1. the product complex of the gas-phase ligand exchange GeCl2(CH3)2 + Al(CH3)3 → GeCl(CH3)3 + Al(CH3)2Cl, singlet: ωB97X-D3(BJ) Al-Cl distance (bond that the reaction forms) 2.16 Å, Al-Cl Mayer bond order (bond that the reaction forms) 0.97
2. Al2O3 on InGaZnO4 (both amorphous), Ga atom (bonded to 3 O at 1.80 to 1.82 Å and 1 S at 2.25 Å; bonded to the added S; 1.0 Å into the amorphous InGaZnO4 from the interface) at an O vacancy with added S (charge 0; 1.6 Å into the amorphous InGaZnO4 from the interface) in a stack: PBEsol ΔSCF on HSE06 geometries (remark: atoms' shifts narrowly missed their lab check; one small model of the interface) core-level Ga 2p binding-energy shift (relative to the same atom without the defect) 0.39 eV, initial-state part of the Ga 2p shift (relative to the same atom without the defect) 0.67 eV, final-state (screening) part of the Ga 2p shift (relative to the same atom without the defect) -0.28 eV
3. alpha-Al2O3 (space group R-3c), Cl on O's site next to N on O's site, in its lowest form at each charge: HSE (remark: the supercell may bias an open shell's anisotropy; not checked against measurements) lowest principal value of the elastic dipole (positive if it expands the crystal) (charge +1, Fermi level at the valence band top) 15.2 eV, middle principal value of the elastic dipole (positive if it expands the crystal) (charge +1, Fermi level at the valence band top) 18.9 eV, highest principal value of the elastic dipole (positive if it expands the crystal) (charge +1, Fermi level at the valence band top) 31.1 eV
4. a-InGaZnO (In:Ga:Zn = 1:1:4), O atom (of those within 4 Å) whose 1s level changes most at an O vacancy (charge 0): LAK ΔSCF on r²SCAN geometries (remark: not checked against measurements; a learned potential made the glass; some sites may ionize in a larger cell; some sites include a lasting rearrangement of the glass) core-level O 1s binding-energy shift (relative to its element's mean in the defect-free film, mean over 25 sites) 0.00 eV, core-level O 1s binding-energy shift (relative to its element's mean in the defect-free film, lowest of 25 sites) -0.62 eV, core-level O 1s binding-energy shift (relative to its element's mean in the defect-free film, highest of 25 sites) 0.73 eV, scatter (1σ) of the core-level O 1s binding-energy shift (over 25 sites) 0.35 eV, core-level O 1s binding-energy shift (relative to its element's mean in the defect-free film, mean over the 5 sites where it's bonded to 1 Ga and 3 Zn) 0.12 eV, core-level O 1s binding-energy shift (relative to its element's mean in the defect-free film, mean over the 3 sites where it's bonded to 2 In and 2 Zn) 0.24 eV
5. aqueous [Ru(C2H4NO2)(OH)3(H2O)], octahedral, triplet, ligand bound by 1 amine N and 1 carboxyl O; ligand, in any protonation state: glycinate: ωB97M-V/SMD//B3LYP-D4 with no outer waters Wiberg bond order from Ru to the ligand's carboxyl O 0.37, Wiberg bond order from Ru to the ligand's amine N 0.49, lowest Wiberg bond order from Ru to hydroxide 0.66, highest Wiberg bond order from Ru to hydroxide 0.68, Wiberg bond order from Ru to water 0.27
6. o-HfO2 (space group Pca21, orthorhombic), vacancy–Sr complex (VO–SrHf), charge +1, spin 1/2, on the O site with 3 Hf at a mean 2.10 Å, about C1 symmetry, nucleus: Hf with 7 O at 2.07 to 2.23 Å, 2.07 Å from the atom with the most spin: DD-PBE0 on HSE06 geometries (remark: this charge is never the stable one; the electron may be partly the host's own; the isotropic part lacks core polarization) isotropic ¹⁷⁷Hf hyperfine coupling a -12.2 MHz, axial ¹⁷⁷Hf hyperfine coupling b (A∥ = a + 2b) -0.66 MHz
7. zircon (ZrSiO4), K diffusing interstitially, path: the lowest for long-range travel along one line, charge +1: GGA-PBEsol (remark: not checked against measurements) migration barrier 0.03 eV, migration volume (positive if pressure raises the barrier) 0.7 Å³, slope of the migration barrier with tensile biaxial strain in the (001) plane -18 meV/%, slope of the migration barrier with tensile strain under uniaxial stress along [100] -8 meV/%
8. a-InGaZnO (In:Ga:Zn = 1:3:2), Zn atom (bonded to 4 O at 1.87 to 2.01 Å), defect-free, quenched sample 8: LAK on r²SCAN geometries (remark: such values missed their lab check; a learned potential made the glass) quadrupole coupling C_Q of ⁶⁷Zn -25.2 MHz
9. polar orthorhombic (Pca21) Hf0.5Zr0.5O2 with Y on 3.12% of the cation sites and F on 1.56% of the anion sites, stress-free, one quasi-random Zr16Hf15YO63F cell: r²SCAN+rVV10 effective coordination number of O 3.4, mean bond length of O 2.140 Å, effective coordination number of F 3.0, mean bond length of F 2.209 Å
10. rupture of the Ge–N bond of GeF3-NH2 (a molecular model of the oxidised surface of germanium nitride) by the OH⁻ anion in water, 3 further explicit waters, etchant at 1 mol/L, associative path: DLPNO-CCSD(T)/CBS//B3LYP-D4 plus ωB97M-V/SMD solvation (remark: this method missed its lab check) Gibbs energy of the reactant complex relative to the separated reactants (25 °C) 27.0 kJ/mol, Gibbs energy of the first transition state relative to the separated reactants (Ge-O forms and H transfer, 25 °C) 38.8 kJ/mol, Gibbs energy of the first intermediate relative to the separated reactants (adduct, 25 °C) -87.6 kJ/mol, Gibbs energy of the second intermediate relative to the separated reactants (adduct, 25 °C) -46.5 kJ/mol, Gibbs energy of the third transition state relative to the separated reactants (2 H transfers, 25 °C) -41.8 kJ/mol, Gibbs energy of the third intermediate relative to the separated reactants (adduct, 25 °C) -115.0 kJ/mol
11. α-cristobalite SiO2(101) with 4.9 single silanols per nm², reaction O-Mn(iPr-amd)* + H2S → O-Mn(SH)* + HiPr-amd (co-reactant's ligand exchange; following O-H* + Mn(iPr-amd)2 → O-Mn(iPr-amd)* + HiPr-amd; the grafted Mn is bonded to one O and one OH of the surface; iPr-amd = N,N'-diisopropylacetamidinato), 1.63 nm² cell: transition-state theory on ωB97M-V//r²SCAN+rVV10 (remark: r2SCAN+rVV10 missed its lab check on barriers; a barrierless path may exist; a lower path may exist; the products lie above the transition state) log10 of the rate constant of crossing the barrier in s⁻¹ (from the adsorbed state, 300 °C) 10.2, log10 of the rate constant of crossing the barrier in s⁻¹ (from the adsorbed state, 400 °C) 10.5
12. zinc-blende InP (space group F-43m), interstitial Hf, in the lowest form on its migration path: HSE (remark: the same calculation in r2SCAN missed its lab check) relaxation volume (charge +2, Fermi level at the valence band top) 29.5 Å³, relaxation volume (charge +2, Fermi level at the conduction band bottom) 57.9 Å³